Calculated properties

formula	symmetry	case	theory	remark	result
Hf2Zr2RuRh3	P1	-	AM05	-	electronic density of states near the Fermi level (within about 0.4 eV) 0.498 states/eV per atom
ordered Hf₀.₆Ti₀.₄Se₁.₈Te₀.₂	P3m1	-4.5% [11-20] uniaxial strain	rev-vdW-DF2	doubtful: the average over energy may be far from the value at the Fermi level itself, and can even change the other way	electronic density of states near the Fermi level (within about 0.4 eV) 0.286 states/eV per atom
Ta₂Bi₂O₇	Fd-3m	-	DFT (PBEsol)	-	electronic density of states near the Fermi level (within about 0.4 eV) 0.535 states/eV per atom
ordered Sn₀.₃₇₅Si₀.₆₂₅C	P3m1	fixed Ge₃Si₅C₈ cell	r2SCAN+rVV10	-	electronic density of states near the Fermi level (within about 0.4 eV) 0.185 states/eV per atom
WCu₂S₅	C2/m	-	optB88-vdW	-	electronic density of states near the Fermi level (within about 0.4 eV) 0.459 states/eV per atom
ordered Ta₀.₅Nb₀.₅W₀.₅Mo₀.₅	P4/nmm	-	hybrid DFT (HSE06)	-	electronic density of states near the Fermi level (within about 0.4 eV) 0.629 states/eV per atom
NbSe2	P63/mmc	-3% uniaxial strain along [1-100]	r2SCAN+D3(BJ)	-	electronic density of states near the Fermi level (within about 0.4 eV) 0.580 states/eV per atom; total energy per atom referenced to zero strain 8.267 meV atom⁻¹; longitudinal stress in uniaxial tension (+) or compression (−) -4.162 GPa
Ge8SiC7	P3m1	-0.8% biaxial strain in the (0001) plane	DFT (LDA)	-	electronic density of states near the Fermi level (within about 0.4 eV) 0.244 states/eV per atom
Mn₃ScS₄	R-3m	-	DFT (PBEsol)	-	electronic density of states near the Fermi level (within about 0.4 eV) 0.446 states/eV per atom; largest on-site spin moment 3.854 Bohr magnetons
CdCu₂SiSe₄	Ama2	-	DFT (PBEsol)	-	electronic density of states near the Fermi level (within about 0.4 eV) 0.351 states/eV per atom; G_Hill 18.54 GPa; Young's modulus E in the Hill approximation 50.62 GPa; Voigt-Reuss-Hill Poisson ratio ν_VRH 0.365; polycrystalline P-wave velocity 4.005 km s⁻¹; vt (polycrystal) 1.846 km s⁻¹
NiPd₂	I4/mmm	FM	DFT (r2SCAN)	-	electronic density of states near the Fermi level (within about 0.4 eV) 0.966 states/eV per atom; DOS spin polarization near EF -67.39 %; largest on-site spin moment 1.055 Bohr magnetons
RuFeN₄	P2₁2₁2	-	vdW-DF2	-	electronic density of states near the Fermi level (within about 0.4 eV) 0.730 states/eV per atom